Calculated properties

- PbZrO4 (space group P-421m): HSE06 hybrid DFT calculated band gap 2.51 eV
- Sn2Mg5Sr (130) surface (space group No. 71): r2SCAN meta-GGA γ_surf 0.67 J m⁻²
- InMgY (space group No. 189): r2SCAN meta-GGA phonon-limited resistivity at 300 K along the most conductive direction (r2SCAN, with any spin-orbit correction) 20.13 uOhm cm
- SnBeK2Te4 (space group No. 121): r2SCAN meta-GGA total magnetic moment per atom 0.00 Bohr magnetons per atom
- SnAl2Te (space group No. 122): derived from AMSET without the carriers' screening of phonons (r2SCAN's bands fitted to HSE06's, with spin-orbit coupling), and from the phonons' Boltzmann equation (r2SCAN) peak p-type ZT at 900 K with the lattice thermal conductivity scaled from 300 K 0.519
- SnMgCu2Te4 (space group No. 121): AMSET without the carriers' screening of phonons (r2SCAN's bands fitted to HSE06's, with spin-orbit coupling) μh (AMSET, 900 K) 63 cm² V⁻¹ s⁻¹, peak thermoelectric power factor (PF) for holes calculated with AMSET at 900 K 38.3 μW/(cm K²), thermoelectric power from AMSET for 10¹⁹ holes/cm³ at 900 K 413 uV/K, maximum p-type thermoelectric figure of merit at 900 K (assumed κL) 1.62, AMSET hole mobility along the second-best axis at 900 K 61 cm² V⁻¹ s⁻¹, polar optical phonon scattering rate of holes in the pure crystal at 900 K 44.2 per ps
- Al3Hf3N (space group No. 227): Boltzmann equation in the hybrid HSE06 (remark: without scattering by electrons; metallic, and in good metals electrons carry most of the heat; the lattice part leaves out scattering by electrons, so may be too high) ratio of maximum to minimum directional lattice thermal conductivity at 300 K from the Boltzmann transport equation with HSE06 1.00, min. principal κL (300 K, BTE, HSE06) 5.68 W m⁻¹ K⁻¹, HSE06 lattice thermal conductivity κ_lat at 300 K, averaged over x, y and z 5.68 W m⁻¹ K⁻¹
- Nb2O2(Se2O5)(SeO3)2 (space group Pc): at 0 K, r2SCAN max. clamped EO coefficient rij 21.94 pm/V, highest ratio of constant-strain n³r to relative permittivity along the field 12.10 pm/V, clamped Pockels figure of merit n³r maximised over direction 190.2 pm/V
- LiPd5 (space group C2/m): r2SCAN meta-GGA ΔHf -0.16 eV per atom
- ordered In0.5Al0.5Sb (space group No. 115): r2SCAN meta-GGA elastic shear modulus 27 GPa, modulus of elasticity in tension 69 GPa
- MnCoGe4 (space group I4/m): r2SCAN meta-GGA total magnetic moment per atom 0.15 Bohr magnetons per atom
- WGe2 (space group I4/mmm): r2SCAN meta-GGA ΔHf 0.13 eV per atom